Al₅Pd₂Zr in I4/mmm, tetragonal | PBEsol | lowest optical phonon frequency at Γ (imaginary shown as negative): 115.5 cm-1
O₄WY in Cmmm, orthorhombic, (0 1 0)-oriented surface, 6.9 Å film | PBEsol | γ_surf: 0.60 J/m^2
corundum-type O₃V₂ | HSE12s | maximum spin magnetic moment on a single atom: 1.682 μB [experimental value: ordered moment 1.2 μB (for V)]
Cs₂F₄V in I4/mmm, tetragonal, (1 0 0)-oriented surface, 4.2 Å film | PET-OMat-S (machine-learned potential) (remark: not the ground state) | γ_surf: 0.30 J/m^2